Calculated properties

| Crystal | System | Method | Remark | Lowest unoccupied level of the slab (after the step, with any gaseous product gone, relative to vacuum) [eV] |
|---|---|---|---|---|
| α-cristobalite SiO2(101) with 4.9 single silanols per nm² | reaction O-H* + InMe2(dmp) → O-InMe(dmp)* + CH4 (first ligand exchange; dmp = 3-dimethylaminopropyl), 1.63 nm² cell | HSE06-D3(BJ)//r²SCAN+rVV10 | - | -0.79 |
| hydrogen-terminated germanium (111) with one Ge-H bond per top-layer atom | etch step (*Ge)SiI3 + HF(g) → *GeH + SiI3F(g) (HF breaking the last Si-Ge back bond), periodic slab with a lateral area of 1.25 nm² | HSE06-D3(BJ)//r²SCAN+rVV10 | its k-points omit Γ, so the gap may be too wide | -3.05 |
| Si(100)-(2×1), with one H on each dimer atom | etch step (*Si)2(*SiH)Si• + HCl(g) → (*Si)2(*SiH)SiCl + H(g) (the dangling bond taking Cl from HCl), 1.18 nm² cell | HSE06-D3(BJ)//r²SCAN+rVV10 | its k-points omit Γ, so the gap may be too wide | -3.61 |
| hydroxylated α-Al2O3(0001) surface bearing 15.3 bridging OH per nm² | reaction O-H* + O-Ta(OH)4* → (O)2Ta(OH)3* + H2O (condensation; following O-H* + TaCl5 → O-TaCl4* + HCl and then O-TaCl4* + H2O → O-TaCl3(OH)* + HCl and then O-TaCl3(OH)* + H2O → O-TaCl2(OH)2* + HCl and then O-TaCl2(OH)2* + H2O → O-TaCl(OH)3* + HCl and then O-TaCl(OH)3* + H2O → O-Ta(OH)4* + HCl; the grafted Ta is bonded to one O and two OH of the surface), periodic cell with a 1.37 nm² cross section | HSE06-D3(BJ)//r²SCAN+rVV10 | - | -0.93 |